Relaxed structures from a DFT study of Cr on Zr's site at the coherent twin boundary through the cations on (111) in ZrN (Fm-3m)

They can include metastable forms and reference structures, such as a clean host or a free molecule. Learned potentials proposed many of the starting structures, and made any amorphous part.

A guest at one site (CrN126Zr125, net moment 3 μB), relaxed in r2SCAN:
252
Lattice="9.7285 0 0 -4.8643 8.4252 0 0 0 37.2119" pbc="T T T"
Zr 1.621 0.936 1.272
Zr 4.864 0.939 1.277
Zr 8.107 0.939 1.277
Zr -0.002 3.743 1.277
Zr 3.245 3.743 1.277
Zr 6.486 3.745 1.272
Zr -1.624 6.552 1.277
Zr 1.621 6.553 1.263
Zr 4.867 6.552 1.277
N 0.003 1.87 2.595
N 3.239 1.87 2.595
N 6.486 1.873 2.588
N -1.622 4.68 2.588
N 1.621 4.675 2.584
N 4.865 4.68 2.588
N -3.243 7.493 2.595
N -0.005 7.492 2.584
N 3.247 7.492 2.584
Zr 0.003 0.002 3.921
Zr 3.24 0.002 3.921
Zr 1.621 2.805 3.921
Zr 4.87 2.811 3.911
Zr 8.102 2.811 3.911
Zr 0.004 5.619 3.9
Zr 3.239 5.619 3.9
Zr 6.486 5.611 3.911
Zr 1.621 8.42 3.9
N 1.621 6.553 5.218
N 1.621 0.936 5.269
N 4.857 0.944 5.261
N 8.114 0.944 5.261
N -0.003 3.734 5.261
N 3.246 3.734 5.261
N 6.486 3.745 5.265
N -1.632 6.555 5.261
N 4.875 6.555 5.261
Zr 1.621 4.706 6.542
Zr 0.022 7.476 6.542
Zr 3.221 7.476 6.542
Zr 0.027 1.856 6.616
Zr 3.215 1.856 6.616
Zr 6.486 1.871 6.566
Zr -1.621 4.681 6.566
Zr 4.863 4.681 6.566
Zr -3.243 7.521 6.616
N 6.486 0.001 7.846
N 1.621 2.881 7.801
N 0 5.617 7.846
N 3.243 5.617 7.846
N -1.559 8.389 7.801
N 4.802 8.389 7.801
N -1.611 2.802 7.856
N 4.854 2.802 7.856
N -3.243 5.629 7.856
Zr 4.848 0.92 9.241
Zr 8.123 0.92 9.241
Zr 0.022 3.739 9.241
Zr 3.221 3.739 9.241
Zr 6.486 3.745 9.249
Zr -1.615 6.575 9.241
Zr 1.621 6.553 9.244
Zr 4.858 6.575 9.241
Cr 1.621 0.936 9.603
N 6.486 0 10.645
N -1.614 2.804 10.645
N 1.621 2.833 10.64
N 4.857 2.804 10.645
N -3.243 5.626 10.645
N 0 5.617 10.645
N 3.243 5.617 10.645
N -1.6 8.413 10.64
N 4.843 8.413 10.64
Zr 0.006 1.869 11.918
Zr 3.237 1.869 11.918
Zr 6.486 1.871 11.925
Zr -1.62 4.681 11.925
Zr 1.621 4.688 11.935
Zr 4.863 4.681 11.925
Zr -3.243 7.495 11.918
Zr 0.006 7.486 11.935
Zr 3.237 7.486 11.935
N 1.621 0.936 13.242
N 4.862 0.94 13.233
N 8.11 0.94 13.233
N -0.002 3.741 13.233
N 3.245 3.741 13.233
N 6.486 3.745 13.229
N -1.626 6.553 13.233
N 1.621 6.553 13.238
N 4.869 6.553 13.233
Zr 0 0 14.583
Zr 3.243 0 14.583
Zr 1.621 2.808 14.583
Zr 4.868 2.81 14.585
Zr 8.104 2.81 14.585
Zr 0.002 5.618 14.587
Zr 3.241 5.618 14.587
Zr 6.486 5.613 14.585
Zr 1.621 8.423 14.587
N 0.002 1.871 15.905
N 3.241 1.871 15.905
N 6.486 1.871 15.907
N -1.62 4.681 15.907
N 1.621 4.679 15.909
N 4.863 4.681 15.907
N -3.243 7.491 15.905
N -0.001 7.49 15.909
N 3.244 7.49 15.909
Zr 1.621 0.936 17.224
Zr 4.864 0.937 17.219
Zr 8.107 0.937 17.219
Zr -0.001 3.744 17.219
Zr 3.244 3.744 17.219
Zr 6.486 3.745 17.219
Zr -1.622 6.552 17.219
Zr 1.621 6.553 17.222
Zr 4.865 6.552 17.219
N 3.244 -0.001 18.547
N 6.486 0 18.548
N 9.727 -0.001 18.547
N -1.622 2.809 18.549
N 1.621 2.81 18.547
N 4.865 2.809 18.549
N -3.243 5.616 18.549
N 0 5.617 18.548
N 3.243 5.617 18.548
Zr 0.001 1.872 19.877
Zr 3.242 1.872 19.877
Zr 6.486 1.872 19.877
Zr -1.621 4.681 19.877
Zr 1.621 4.68 19.878
Zr 4.864 4.681 19.877
Zr -3.243 7.49 19.877
Zr -0.001 7.489 19.878
Zr 3.243 7.489 19.878
N 1.621 0.936 21.191
N 4.864 0.937 21.19
N 8.107 0.937 21.19
N 0 3.744 21.19
N 3.243 3.744 21.19
N 6.486 3.745 21.189
N -1.622 6.553 21.19
N 1.621 6.553 21.189
N 4.865 6.553 21.19
Zr -0.001 0 22.51
Zr 3.243 0 22.51
Zr 6.486 -0.001 22.511
Zr -1.622 2.809 22.511
Zr 1.621 2.809 22.51
Zr 4.864 2.809 22.511
Zr -3.243 5.617 22.511
Zr 0.001 5.617 22.511
Zr 3.242 5.617 22.511
N 0.001 1.872 23.862
N 3.242 1.872 23.862
N 6.486 1.872 23.863
N -1.621 4.681 23.863
N 1.621 4.68 23.863
N 4.864 4.681 23.863
N -3.243 7.49 23.862
N -0.001 7.489 23.863
N 3.244 7.489 23.863
Zr 1.621 0.936 25.172
Zr 4.864 0.936 25.171
Zr 8.107 0.936 25.171
Zr 0 3.745 25.171
Zr 3.243 3.745 25.171
Zr 6.486 3.745 25.171
Zr -1.621 6.553 25.171
Zr 1.621 6.553 25.171
Zr 4.864 6.553 25.171
N 0 0 26.451
N 3.243 0 26.451
N 6.486 0 26.451
N -1.622 2.808 26.451
N 1.621 2.809 26.451
N 4.864 2.808 26.451
N -3.243 5.617 26.451
N 0 5.617 26.451
N 3.243 5.617 26.451
Zr 0 1.872 27.853
Zr 3.243 1.872 27.853
Zr 6.486 1.872 27.853
Zr -1.621 4.681 27.853
Zr 1.621 4.681 27.853
Zr 4.864 4.681 27.853
Zr -3.243 7.489 27.853
Zr 0 7.489 27.853
Zr 3.243 7.489 27.853
N 0 0 29.256
N 3.243 0 29.256
N 6.486 -0.001 29.255
N -1.622 2.809 29.255
N 1.621 2.809 29.256
N 4.865 2.809 29.255
N -3.243 5.616 29.255
N 0 5.617 29.255
N 3.242 5.617 29.255
Zr 1.621 0.936 30.535
Zr 4.865 0.936 30.535
Zr 8.107 0.936 30.535
Zr -0.001 3.745 30.535
Zr 3.243 3.745 30.535
Zr 6.486 3.745 30.537
Zr -1.621 6.552 30.535
Zr 1.621 6.553 30.536
Zr 4.864 6.552 30.535
N 0.001 1.872 31.844
N 3.242 1.872 31.844
N 6.486 1.872 31.844
N -1.622 4.681 31.844
N 1.621 4.68 31.843
N 4.864 4.681 31.844
N -3.243 7.49 31.844
N -0.001 7.49 31.843
N 3.244 7.49 31.843
Zr 3.244 -0.001 33.196
Zr 6.486 -0.001 33.195
Zr 9.728 -0.001 33.196
Zr -1.622 2.808 33.196
Zr 1.621 2.81 33.196
Zr 4.864 2.808 33.196
Zr -3.243 5.617 33.196
Zr 0 5.617 33.195
Zr 3.242 5.617 33.195
N 1.621 0.936 34.516
N 4.863 0.937 34.516
N 8.108 0.937 34.516
N 0 3.743 34.516
N 3.243 3.743 34.516
N 6.486 3.745 34.518
N -1.623 6.553 34.516
N 1.621 6.553 34.518
N 4.865 6.553 34.516
Zr 0.001 1.872 35.831
Zr 3.242 1.872 35.831
Zr 6.486 1.87 35.831
Zr -1.62 4.682 35.831
Zr 1.621 4.679 35.828
Zr 4.863 4.682 35.831
Zr -3.243 7.49 35.831
Zr -0.001 7.49 35.828
Zr 3.244 7.49 35.828
N 6.486 0.001 37.158
N -1.621 2.808 37.156
N 1.621 2.81 37.16
N 4.864 2.808 37.156
N -3.243 5.617 37.156
N -0.001 5.616 37.158
N 3.244 5.616 37.158
N -1.62 8.424 37.16
N 4.863 8.424 37.16

A guest at one site (CrN126Zr125, net moment 2.6 μB), relaxed in r2SCAN:
252
Lattice="9.7285 0 0 -4.8643 8.4252 0 0 0 37.2119" pbc="T T T"
N 0.063 0.036 -0.002
N 3.18 0.036 -0.002
N 1.621 2.736 -0.002
Cr 1.621 0.936 1.259
Zr 4.852 0.936 1.278
Zr 8.119 0.936 1.278
Zr 0.006 3.734 1.278
Zr 3.237 3.734 1.278
Zr 6.486 3.745 1.27
Zr -1.627 6.564 1.278
Zr 1.621 6.553 1.266
Zr 4.87 6.564 1.278
N 0.068 1.833 2.531
N 3.175 1.833 2.531
N -3.243 7.567 2.531
N 6.486 1.871 2.578
N -1.621 4.681 2.578
N 1.621 4.677 2.581
N 4.863 4.681 2.578
N -0.003 7.491 2.581
N 3.246 7.491 2.581
Zr 0.013 0.007 3.886
Zr 3.23 0.007 3.886
Zr 1.621 2.794 3.886
Zr 4.887 2.821 3.905
Zr 8.085 2.821 3.905
Zr 0.004 5.619 3.893
Zr 3.238 5.619 3.893
Zr 6.486 5.591 3.905
Zr 1.621 8.42 3.893
N 1.621 0.936 5.245
N 4.86 0.937 5.24
N 8.112 0.937 5.24
N 0.001 3.74 5.24
N 3.241 3.74 5.24
N -1.625 6.556 5.24
N 4.867 6.556 5.24
N 6.486 3.745 5.253
N 1.621 6.553 5.251
Zr 0.005 1.869 6.554
Zr 3.238 1.869 6.554
Zr 6.486 1.874 6.551
Zr -1.623 4.68 6.551
Zr 1.621 4.681 6.555
Zr 4.866 4.68 6.551
Zr -3.243 7.495 6.554
Zr 0.001 7.489 6.555
Zr 3.242 7.489 6.555
N 3.244 -0.001 7.835
N 6.486 0.001 7.836
N 9.727 -0.001 7.835
N -1.621 2.808 7.833
N 1.621 2.81 7.835
N 4.864 2.808 7.833
N -3.243 5.617 7.833
N -0.001 5.616 7.836
N 3.244 5.616 7.836
Zr 1.621 0.936 9.238
Zr 4.865 0.936 9.237
Zr 8.107 0.936 9.237
Zr 0 3.745 9.237
Zr 3.243 3.745 9.237
Zr 6.486 3.745 9.241
Zr -1.621 6.552 9.237
Zr 1.621 6.553 9.239
Zr 4.864 6.552 9.237
N -0.001 0 10.641
N 3.244 0 10.641
N 6.486 0 10.641
N -1.621 2.808 10.64
N 1.621 2.809 10.641
N 4.864 2.808 10.64
N -3.243 5.617 10.64
N 0 5.617 10.641
N 3.243 5.617 10.641
Zr 0 1.872 11.921
Zr 3.243 1.872 11.921
Zr 6.486 1.872 11.921
Zr -1.621 4.681 11.921
Zr 1.621 4.681 11.922
Zr 4.864 4.681 11.921
Zr -3.243 7.489 11.921
Zr 0 7.489 11.922
Zr 3.243 7.489 11.922
N 1.621 0.936 13.231
N 4.864 0.936 13.231
N 8.107 0.936 13.231
N 0 3.744 13.231
N 3.243 3.744 13.231
N 6.486 3.745 13.23
N -1.622 6.553 13.231
N 1.621 6.553 13.231
N 4.864 6.553 13.231
Zr 0 0 14.584
Zr 3.242 0 14.584
Zr 6.486 0 14.584
Zr -1.622 2.809 14.584
Zr 1.621 2.808 14.584
Zr 4.865 2.809 14.584
Zr -3.243 5.616 14.584
Zr 0 5.617 14.584
Zr 3.243 5.617 14.584
N 0 1.872 15.906
N 3.243 1.872 15.906
N 6.486 1.872 15.907
N -1.621 4.681 15.907
N 1.621 4.681 15.907
N 4.864 4.681 15.907
N -3.243 7.489 15.906
N 0 7.489 15.907
N 3.242 7.489 15.907
Zr 1.621 0.936 17.22
Zr 4.864 0.936 17.22
Zr 8.108 0.936 17.22
Zr 0 3.744 17.22
Zr 3.243 3.744 17.22
Zr 6.486 3.745 17.22
Zr -1.622 6.553 17.22
Zr 1.621 6.553 17.221
Zr 4.865 6.553 17.22
N 6.486 0 18.55
N -1.622 2.809 18.55
N 4.865 2.809 18.55
N -3.243 5.616 18.55
N 0 5.617 18.55
N 3.243 5.617 18.55
N 0 0 18.55
N 3.243 0 18.55
N 1.621 2.809 18.55
Zr 0 1.872 19.88
Zr 3.243 1.872 19.88
Zr 6.486 1.872 19.88
Zr -1.621 4.681 19.88
Zr 1.621 4.68 19.88
Zr 4.864 4.681 19.88
Zr -3.243 7.489 19.88
Zr 0 7.489 19.88
Zr 3.243 7.489 19.88
N 1.621 0.936 21.194
N 4.864 0.936 21.194
N 8.107 0.936 21.194
N 0 3.745 21.194
N 3.243 3.745 21.194
N 6.486 3.745 21.195
N -1.621 6.553 21.194
N 1.621 6.553 21.195
N 4.864 6.553 21.194
Zr 0 0 22.516
Zr 3.243 0 22.516
Zr 6.486 0.001 22.516
Zr -1.621 2.808 22.516
Zr 1.621 2.808 22.516
Zr 4.864 2.808 22.516
Zr -3.243 5.617 22.516
Zr -0.001 5.616 22.516
Zr 3.244 5.616 22.516
N -0.001 1.873 23.869
N 3.243 1.873 23.869
N 6.486 1.872 23.87
N -1.621 4.681 23.87
N 1.621 4.681 23.869
N 4.864 4.681 23.87
N -3.243 7.488 23.869
N 0 7.489 23.869
N 3.243 7.489 23.869
Zr 1.621 0.936 25.178
Zr 4.864 0.936 25.179
Zr 8.107 0.936 25.179
Zr 0 3.744 25.179
Zr 3.243 3.744 25.179
Zr 6.486 3.745 25.178
Zr -1.622 6.553 25.179
Zr 1.621 6.553 25.177
Zr 4.865 6.553 25.179
N 0 0 26.461
N 3.243 0 26.461
N 6.486 -0.001 26.46
N -1.621 2.808 26.46
N 1.621 2.808 26.461
N 4.864 2.808 26.46
N -3.243 5.617 26.46
N 0.001 5.617 26.46
N 3.242 5.617 26.46
Zr 0 1.872 27.864
Zr 3.243 1.872 27.864
Zr 6.486 1.872 27.864
Zr -1.622 4.681 27.864
Zr 1.621 4.681 27.863
Zr 4.864 4.681 27.864
Zr -3.243 7.489 27.864
Zr 0 7.489 27.863
Zr 3.243 7.489 27.863
N 0 0 29.267
N 3.243 0 29.267
N 6.486 0.001 29.267
N -1.622 2.809 29.267
N 1.621 2.808 29.267
N 4.865 2.809 29.267
N -3.243 5.616 29.267
N -0.001 5.616 29.267
N 3.244 5.616 29.267
Zr 4.864 0.937 30.545
Zr 8.108 0.937 30.545
Zr 0 3.744 30.545
Zr 3.243 3.744 30.545
Zr 6.486 3.745 30.55
Zr -1.622 6.553 30.545
Zr 1.621 6.553 30.541
Zr 4.865 6.553 30.545
Zr 1.621 0.936 30.551
N -0.001 1.873 31.856
N 3.244 1.873 31.856
N 6.486 1.87 31.855
N -1.62 4.682 31.855
N 1.621 4.682 31.856
N 4.863 4.682 31.855
N -3.243 7.487 31.856
N 0.001 7.488 31.856
N 3.242 7.488 31.856
Zr 0.002 0.001 33.212
Zr 3.241 0.001 33.212
Zr 6.486 0.004 33.214
Zr -1.617 2.806 33.21
Zr 1.621 2.806 33.212
Zr 4.86 2.806 33.21
Zr -3.243 5.621 33.21
Zr -0.003 5.615 33.214
Zr 3.246 5.615 33.214
N 1.621 0.936 34.534
N 4.859 0.935 34.534
N 8.113 0.935 34.534
N 0.003 3.74 34.534
N 3.239 3.74 34.534
N 6.486 3.745 34.526
N -1.623 6.558 34.534
N 1.621 6.553 34.525
N 4.866 6.558 34.534
Zr 0.007 1.868 35.848
Zr 3.236 1.868 35.848
Zr 6.486 1.87 35.84
Zr -1.62 4.682 35.84
Zr 1.621 4.698 35.827
Zr 4.862 4.682 35.84
Zr -3.243 7.497 35.848
Zr 0.015 7.48 35.827
Zr 3.228 7.48 35.827
N 6.486 0.002 37.165
N -1.617 2.806 37.163
N 4.86 2.806 37.163
N -3.243 5.621 37.163
N -0.001 5.616 37.165
N 3.244 5.616 37.165
